Calculations on BaAl$_2$Ti$_2$O$_8$ (P-3, No. 147) with Boltzmann equation in r2SCAN yield an off-diagonal fraction κ$_{OD}$/κ$_L$ at 300 K (BTE, r2SCAN) of 8.59 %, a ratio of κ$_L$ in the most conductive direction to that in the least conductive at 300 K (Boltzmann transport, r²SCAN) of 1.80, a κ$_{lat}$ along the lowest-conductivity axis (T = 300 K, BTE, r²SCAN) of 2.43 W/m-K, an average phonon broadening relative to mode frequency at 300 K from the BTE with the r2SCAN functional of 2.07 %, a κ$_l$,avg (300 K, phonon BTE, r2SCAN) of 3.72 W/m-K and an isotropically averaged lattice contribution to the thermal conductivity for a crystallite size of 20 nm at 300 K (DFT, r2SCAN) of 2.31 W/m-K.
Calculations on Na$_3$Cu$_3$P$_2$ (R-3m, No. 166) with Boltzmann equation in r2SCAN yield an off-diagonal fraction κ$_{OD}$/κ$_L$ at 300 K (BTE, r2SCAN) of 14.66 %, a κ$_{ph}$ anisotropy (most conductive over least conductive direction) at T = 300 K in r2SCAN of 1.27, a smallest principal value of the lattice thermal conductivity tensor at 300 K calculated with the r²SCAN functional of 1.23 W/m-K, a mode-averaged phonon linewidth normalized by frequency at 300 K with the r2SCAN meta-GGA of 4.2 % and a κ$_l$,avg (300 K, phonon BTE, r2SCAN) of 1.44 W/m-K.
Calculations on Y4Zr3O12 (P-1) with Boltzmann equation in r2SCAN yield an off-diagonal fraction κ$_{OD}$/κ$_L$ at 300 K (BTE, r2SCAN) of 9.14 %, a ratio of κ$_L$ in the most conductive direction to that in the least conductive at 300 K (Boltzmann transport, r²SCAN) of 1.37, a κ$_{lat}$ along the lowest-conductivity axis (T = 300 K, BTE, r²SCAN) of 5.38 W/m-K, a mode-averaged phonon linewidth normalized by frequency at 300 K with the r2SCAN meta-GGA of 2.1 % and a κ$_l$,avg (300 K, phonon BTE, r2SCAN) of 6.37 W/m-K.
In experiments on Al2SiO5 (Pnnm), the thermal conductivity is 7.57 W/(m K) (andalusite, polycrystal, 298 K). Calculations on Al$_2$SiO$_5$ (Pnnm, No. 58) with Boltzmann equation in r2SCAN+rVV10 yield an off-diagonal fraction κ$_{OD}$/κ$_L$ at 300 K (BTE, r2SCAN) of 5.92 %, a ratio of κ$_L$ in the most conductive direction to that in the least conductive at 300 K (Boltzmann transport, r²SCAN) of 2.01, a κ$_{lat}$ along the lowest-conductivity axis (T = 300 K, BTE, r²SCAN) of 8.10 W/m-K, an average phonon broadening relative to mode frequency at 300 K from the BTE with the r2SCAN functional of 1.43 %, a κ$_l$,avg (300 K, phonon BTE, r2SCAN) of 13.02 W/m-K and a mean phonon thermal conductivity κ$_{ph}$ at 300 K and 20 nm grain size calculated using r2SCAN with van der Waals corrections of 4.86 W/m-K.
Calculations on NaCuTiS$_3$ (Pnma, No. 62) with Boltzmann equation in r2SCAN+rVV10 yield an off-diagonal fraction κ$_{OD}$/κ$_L$ at 300 K (BTE, r2SCAN) of 17.00 % and a r2SCAN+vdW average phonon linewidth-to-frequency ratio at 300 K of 5.6 %.
With Boltzmann equation in r2SCAN, we obtain for MnTi$_3$Se$_6$ (R-3, No. 148) an off-diagonal fraction κ$_{OD}$/κ$_L$ at 300 K (BTE, r2SCAN) of 10.05 % and a mode-averaged phonon linewidth normalized by frequency at 300 K with the r2SCAN meta-GGA of 3.3 %.
Calculations on MgGaAlS$_4$ (I-4, No. 82) with Boltzmann equation in r2SCAN+rVV10 yield an off-diagonal fraction κ$_{OD}$/κ$_L$ at 300 K (BTE, r2SCAN) of 1.00 %, a ratio of κ$_L$ in the most conductive direction to that in the least conductive at 300 K (Boltzmann transport, r²SCAN) of 1.36, a κ$_{lat}$ along the lowest-conductivity axis (T = 300 K, BTE, r²SCAN) of 9.84 W/m-K, an average phonon broadening relative to mode frequency at 300 K from the BTE with the r2SCAN functional of 0.80 % and an average lattice thermal conductivity at 300 K (r2SCAN+rVV10) of 11.03 W/m-K.
In the lab, HfO2 (phase not stated) shows a thermal conductivity of 1.7 W/(m K) (typical insulator ceramic). Calculations on HfO2 (Pca21) with Boltzmann equation in r2SCAN yield an off-diagonal fraction κ$_{OD}$/κ$_L$ at 300 K (BTE, r2SCAN) of 3.39 %, a ratio of κ$_L$ in the most conductive direction to that in the least conductive at 300 K (Boltzmann transport, r²SCAN) of 1.20, a κ$_{lat}$ along the lowest-conductivity axis (T = 300 K, BTE, r²SCAN) of 10.26 W/m-K, an average phonon broadening relative to mode frequency at 300 K from the BTE with the r2SCAN functional of 1.66 % and a r²SCAN-calculated mean κ$_{ph}$ at 300 K of 11.02 W/m-K.